ZrTiPd2Cu2Al2 in P-4m2, +2.25% uniaxial strain along [001] | r2SCAN-L | density of electronic states g(E) within roughly 0.2 eV on either side of the Fermi level 0.463 states/eV per atom | ΔE vs. the undeformed cell 1.694 meV atom⁻¹ | stress along the uniaxial loading direction (positive for tension) 1.265 GPa
La2PdCuO6 in R-3, +3% biaxial strain in the (0001) plane, other dimensions held | WC | density of electronic states g(E) within roughly 0.2 eV on either side of the Fermi level 0.575 states/eV per atom
hexagonal Sc2Al in P63/mmc, ε_biax = +1% in the (10-10) plane | WC | density of electronic states g(E) within roughly 0.2 eV on either side of the Fermi level 1.343 states/eV per atom
rhombohedral Hf5ZrO3 in R3 | MS-B86bl | density of electronic states g(E) within roughly 0.2 eV on either side of the Fermi level 0.234 states/eV per atom
trigonal MgIr2Sn2 in P-3m1 | HSE12s | density of electronic states g(E) within roughly 0.2 eV on either side of the Fermi level 0.317 states/eV per atom
tetragonal Sc5SnS4 in I4/m | PBEsol | density of electronic states g(E) within roughly 0.2 eV on either side of the Fermi level 0.443 states/eV per atom
CrNi6Sn in P4/mmm, -1% uniaxial strain along [001] | PBEsol | density of electronic states g(E) within roughly 0.2 eV on either side of the Fermi level 0.938 states/eV per atom | degree of spin polarisation around E_F 61.64 % | maximum site-projected spin moment 1.677 μB | magnetocrystalline anisotropy energy (positive for an easy axis) -0.002 meV atom⁻¹ | magneto-crystalline anisotropy energy (MAE) per volume (positive values favour an easy axis) -0.025 MJ/m³ | orbital part of the moment on the most strongly magnetic element 0.007 μB
orthorhombic Ba2Ru4As3P in Amm2 | PBEsol | density of electronic states g(E) within roughly 0.2 eV on either side of the Fermi level 0.350 states/eV per atom | polycrystalline shear modulus in the Voigt-Reuss-Hill approximation 47.72 GPa | Young's modulus (Voigt–Reuss–Hill average) 121.4 GPa | ν_H 0.272 | longitudinal sound velocity v_l (polycrystalline) 4.471 km s⁻¹ | S-wave velocity of the polycrystalline material 2.501 km s⁻¹
orthorhombic CoB in Pnma | rSCAN (remark: doubtful: the average over energy may be far from the value at the Fermi level itself, and can even change the other way) | density of electronic states g(E) within roughly 0.2 eV on either side of the Fermi level 0.192 states/eV per atom
tetragonal Ba2MnSeO6 in P4/mmm | BEEF-vdW (remark: not the ground state) | density of electronic states g(E) within roughly 0.2 eV on either side of the Fermi level 0.111 states/eV per atom | degree of spin polarisation around E_F 45.71 % | maximum site-projected spin moment 3.035 μB
LaCoZn6 in P4/mmm | HSE06 (remark: not the ground state) | density of electronic states g(E) within roughly 0.2 eV on either side of the Fermi level 0.406 states/eV per atom | degree of spin polarisation around E_F -6.27 % | maximum site-projected spin moment 2.024 μB
Zr4Ru in R-3m, on the lattice of Ti4Ru | r²SCAN | density of electronic states g(E) within roughly 0.2 eV on either side of the Fermi level 0.628 states/eV per atom
orthorhombic Ca2Ir2Al in Immm, ε_[001] = -0.75%, uniaxial | vdW-DF-C09 | density of electronic states g(E) within roughly 0.2 eV on either side of the Fermi level 0.418 states/eV per atom
RhLiZnGa in Pm, +2.25% uniaxial strain along [001] | PBEsol | density of electronic states g(E) within roughly 0.2 eV on either side of the Fermi level 0.283 states/eV per atom | ΔE vs. the undeformed cell 2.651 meV atom⁻¹ | stress along the uniaxial loading direction (positive for tension) 2.899 GPa
beta-MoB in Cmcm, ε_[010] = +0.8%, uniaxial | AM05 (remark: doubtful: the k-mesh, or the interpolation on it, may be too coarse) | density of electronic states g(E) within roughly 0.2 eV on either side of the Fermi level 0.470 states/eV per atom | mean magnitude of the group velocity on the Fermi surface 5.635 10⁵ m/s
rhombohedral Ag in R-3m | SOGGA | density of electronic states g(E) within roughly 0.2 eV on either side of the Fermi level 0.269 states/eV per atom | mean magnitude of the group velocity on the Fermi surface 13.30 10⁵ m/s